Relaxed structures from a DFT study of the reaction Si2H6* → 2 SiH3* on Ni/Si-terminated NiSi(111) precovered with 6.9 Cl per nm²

They can include metastable forms and reference structures, such as a clean host or a free molecule. Learned potentials proposed many of the starting structures, and made any amorphous part.

A slab (Cl8Ni42Si48), relaxed in rev-vdW-DF2 with the first 51 atoms held:
98
Lattice="12.2077 0 0 -3.6401 9.4845 0 0 0 25" pbc="T T F"
Si 10.925 0.632 6
Si 5.643 3.794 6
Si 0.36 6.955 6
Ni 10.224 2.833 6.214
Ni 4.942 5.995 6.214
Ni -0.341 9.156 6.214
Si 5.426 0.475 6.349
Si 0.144 3.637 6.349
Si 7.069 6.798 6.349
Si 1.746 1.488 6.425
Si 8.671 4.65 6.425
Si 3.389 7.811 6.425
Ni 3.874 2.291 6.56
Ni -1.409 5.453 6.56
Ni 5.516 8.614 6.56
Si 8.455 1.331 6.774
Si 3.172 4.492 6.774
Si -2.11 7.654 6.774
Ni 6.365 2.25 7.511
Ni 1.083 5.412 7.511
Ni 8.008 8.573 7.511
Ni -0.119 1.743 7.78
Ni 6.806 4.905 7.78
Ni 1.523 8.066 7.78
Si 9.998 2.662 8.517
Si 4.716 5.824 8.517
Si -0.567 8.985 8.517
Ni 2.372 1.702 8.731
Ni 9.297 4.863 8.731
Ni 4.015 8.025 8.731
Si 6.102 0.357 8.942
Si 4.499 2.505 8.866
Si 0.82 3.518 8.942
Si -0.783 5.667 8.866
Si 7.745 6.68 8.942
Si 6.142 8.828 8.866
Ni 8.229 1.16 9.077
Ni 2.947 4.321 9.077
Ni -2.336 7.483 9.077
Si 0.603 0.2 9.291
Si 7.528 3.361 9.291
Si 2.246 6.522 9.291
Ni 10.721 1.119 10.028
Ni 5.438 4.28 10.028
Ni 0.156 7.441 10.028
Ni 4.236 0.612 10.296
Ni -1.046 3.773 10.296
Ni 5.879 6.934 10.296
Si 2.147 1.531 11.033
Si 9.072 4.692 11.033
Si 3.789 7.854 11.033
Ni 6.724 0.575 11.182
Ni 1.441 3.766 11.222
Ni 8.332 6.9 11.309
Si 8.858 1.36 11.414
Si 3.586 4.535 11.424
Si -0.138 5.569 11.395
Si -1.73 7.694 11.413
Si 6.8 8.718 11.393
Si 5.171 2.385 11.458
Ni 7.317 3.135 11.515
Ni 0.39 0.045 11.61
Ni 2.032 6.377 11.612
Si -0.302 2.241 11.745
Si 6.598 5.359 11.806
Si 1.33 8.569 11.758
Ni 4.439 6.317 12.647
Ni 9.737 3.078 12.728
Ni -0.844 9.421 12.738
Ni 3.29 2.587 12.821
Ni 4.912 8.963 12.817
Ni -2.009 5.788 12.861
Si 6.588 0.416 13.546
Si 1.289 3.46 13.561
Ni 0.442 5.633 13.556
Ni 7.377 8.729 13.557
Ni 5.759 2.585 13.668
Si 7.816 3.476 13.793
Ni -0.441 1.8 13.885
Ni 1.212 8.175 13.9
Si 4.188 4.333 14.03
Ni 6.322 5.117 13.985
Si 8.261 6.557 13.979
Si -2.749 9.275 14.014
Si 9.582 1.082 14.081
Si 2.549 6.111 14.053
Si -1 7.428 14.176
Si 4.229 0.962 14.259
Si -1.065 4.087 14.258
Si 5.736 7.359 14.264
Cl 2.263 7.343 15.842
Cl 0.649 0.972 15.852
Cl 8.98 1.291 16.085
Cl 8.293 6.004 16.061
Cl 4.069 1.204 16.32
Cl -1.175 4.064 16.323
Cl 5.381 7.404 16.305
Cl -1.089 7.524 16.276
